Ti2CSe (P63/mmc) | r2SCAN | worst-axis resistivity scaling figure of merit ρ<sub>0</sub> × λ: 35.2 ×10⁻¹⁶ Ω m²
trirutile LiV<sub>2</sub>F<sub>6</sub> | HSE06 | calculated energy gap: 0.00 eV
MnRh14Pt (P4/mmm) | r2SCAN | volume: 13.8 Å³ per atom
monoclinic GeH<sub>3</sub>SBr<sub>3</sub> (No. 7) | r²SCAN+rVV10 | formation energy from the elements: -0.37 eV atom⁻¹
tetragonal Pt<sub>6</sub>InSb (No. 123) | r2SCAN | main component V<sub>zz</sub> of the EFG tensor at In: 0.60 ×10²¹ V/m² | indium electric field gradient (EFG) asymmetry parameter: 0.00 | modulus of the indium nuclear quadrupole coupling e²Qq/h: 11.2 MHz | highest NQR transition frequency for In: 1.86 MHz | main component V<sub>zz</sub> of the EFG tensor at Sb: 0.09 ×10²¹ V/m² | antimony electric field gradient (EFG) asymmetry parameter: 0.00
monoclinic Pd<sub>8</sub>AsP<sub>2</sub> (No. 8) | r2SCAN | ⟨q<sub>Bader</sub>⟩(Pd): -0.02 e | ⟨q<sub>Bader</sub>⟩(As): 0.05 e | ⟨q<sub>Bader</sub>⟩(P): 0.07 e
tetragonal AgCuPtF<sub>6</sub> (No. 102) | r2SCAN | calculated energy gap: 0.59 eV
tetragonal Cs<sub>2</sub>VOF<sub>5</sub> (No. 107) | r2SCAN | main component V<sub>zz</sub> of the EFG tensor at Cs: -3.14 ×10²¹ V/m² | cesium electric field gradient (EFG) asymmetry parameter: 0.39 | modulus of the cesium nuclear quadrupole coupling e²Qq/h: 0.260 MHz | highest NQR transition frequency for Cs: 0.055 MHz | main component V<sub>zz</sub> of the EFG tensor at V: -9.29 ×10²¹ V/m² | vanadium electric field gradient (EFG) asymmetry parameter: 0.00
monoclinic MnTi<sub>4</sub>S<sub>8</sub> (No. 12) | HSE06 | calculated energy gap: 0.00 eV
NiPd4Pt3 (I4/mmm) | r2SCAN | Ni–Pd nearest-neighbor distance: 2.70 angstrom | Pd–Pt nearest-neighbor distance: 2.70 angstrom | shortest Pt–Pt bond length: 2.74 angstrom
orthorhombic LaBi<sub>3</sub>O<sub>4</sub>Br<sub>4</sub> (No. 38) | r²SCAN+rVV10 | in-plane electron mass: 0.28 m₀ | density-of-states mass of conduction electrons: 0.33 m₀ | effective density of states in the conduction band at 300 K: 4.8e+18 per cm³ | E<sub>CB2</sub> − E<sub>CB1</sub>: 1.58 eV | valence-band hole effective mass: 2.0 m₀ | in-plane hole mass: 1.6 m₀
tetragonal Ti<sub>2</sub>IrPt (No. 123) | r2SCAN | ⟨q<sub>Bader</sub>⟩(Ti): 1.47 e | ⟨q<sub>Bader</sub>⟩(Ir): -1.59 e | ⟨q<sub>Bader</sub>⟩(Pt): -1.35 e
orthorhombic K<sub>3</sub>InBi<sub>2</sub> (No. 72) | r²SCAN shifted to the HSE06 gap + SOC | zero-frequency electronic refractive index: 3.65 | ε<sub>∞</sub>: 13.3 | n(589 nm): 2.95 | Δn (long-wavelength limit): 0.426 | Δn at 589 nm: 0.507 | direct-transition absorption onset at α = 1 × 10⁴ cm⁻¹: 0.27 eV
orthorhombic PdSeO<sub>3</sub> (No. 62) | r2SCAN | elastic tensor component C<sub>11</sub>: 83.0 GPa | elastic tensor component C<sub>12</sub>: 21.4 GPa | elastic tensor component C<sub>13</sub>: -1.8 GPa | elastic tensor component C<sub>22</sub>: 123 GPa | elastic tensor component C<sub>23</sub>: 30.8 GPa | elastic tensor component C<sub>33</sub>: 46.7 GPa
tetragonal Cs<sub>2</sub>CuHgF<sub>6</sub> (No. 139) | r²SCAN + SOC | spin magnetization: 0.07 T
tetragonal CaMg<sub>2</sub>Au<sub>4</sub> (No. 139) | r2SCAN | DOS(E<sub>F</sub>) (with SOC): 0.25 per eV per atom